DFT results

Br4NaTl3 (Cmmm) | MACE-MPA-0 (machine-learned potential) | volume 36.3 Å³/atom